- gas-phase reaction [Sn(OMe)2]2 → 2 Sn(OMe)2: CCSD(T)//PBE0-D3(BJ) (remark: not checked against measurements) 298 K dissociation enthalpy 171.6 kJ/mol
- Si(100)-(2×1), with one H on each dimer atom, then modified (added HCl: 3.4 per nm²), recoil ejection of Cl from the surface, kick along the outward normal to the Cl atom, which has 1 Cl-Si bond to the surface and is outermost, 1.18 nm² cell at 0 K: r2SCAN molecular dynamics (remark: not checked against measurements) outward translational energy of desorbed Cl3Si (estimated, 4.685 eV recoil) 0.04 eV, outward translational energy of desorbed Cl3Si (estimated, 5.323 eV recoil) 0.41 eV, outward translational energy of desorbed Cl3Si (estimated, 6.193 eV recoil) 0.48 eV, outward translational energy of desorbed Cl3Si (estimated, 6.534 eV recoil) 0.41 eV
- clean Pt(111) surface, one impact of a neutral 4 eV Xe atom, 45° off-normal incidence, aimed along a line 0.97 Å from one top-layer Pt atom and 1.34 Å from another, substrate temperature 0 K: r2SCAN molecular dynamics (remark: not checked against measurements; one trajectory, not a mean) number of ruptured substrate bonds in the final configuration 0.00
- single Cs adatom on a free-standing pristine 1H-NbS2 monolayer: r2SCAN+rVV10 on rev-vdW-DF2 geometries (remark: this method missed its lab check; noisy, as this method makes the sheet falsely magnetic) E_ads at the most favorable site, referenced to the isolated atom, positive for binding 3.87 eV, transition-state energy for penetration relative to the free atom 10.91 eV
- appearance of H⁺ from gaseous NiPr2 under electron impact (co-products: (CH3)2CHNC(CH3)2 + 2 e⁻), parent molecule: diisopropylaminyl radical: B2GP-PLYP-D3(BJ)//ωB97X-D3(BJ) (remark: not checked against measurements) 0 K thermochemical limit for the reaction 14.71 eV
- amorphous mixed oxide of indium, gallium and zinc in the atomic proportions 4:1:1, O atom (bonded to 2 In, 1 Ga and 1 Zn; 3.30 Å from the defect) at interstitial H (charge +1; as a hydroxyl; nearest metals Ga at 2.4 Å, In at 2.6 Å, In at 2.6 Å, In at 2.9 Å and Ga at 3.2 Å): HSE06 on r2SCAN geometries (remark: such values missed their lab check; a learned potential made the glass) ¹⁷O QCC (C_Q) 1.51 MHz
- •Si≡Si3 defect near the HfO2/Si(001) interface, 0.6 Å into the Si from interface 1, the upper (001) face of Si against HfO2, total charge 0, reaction: Si-H → bare Si + H in a nearby bond: RPBE + transition-state theory with a kT/h prefactor (remark: one path at one site in one model; the products have a lower arrangement; the same calculation in HSE06 missed its lab check) log10(k_reverse [s⁻¹]) at 125 °C, incl. ZPE 7.7, log10(k_reverse [s⁻¹]) at 400 °C, incl. ZPE 10.1
- gaseous GaH(OH)2, name: hydridodihydroxogallium: CCSD(T)//ωB97X-D3(BJ) (remark: not checked against measurements) vertical ionisation energy (VIE) 11.58 eV, adiabatic ionisation energy 10.77 eV, EA_adiab 0.21 eV, vertical electron detachment energy of the anion 1.29 eV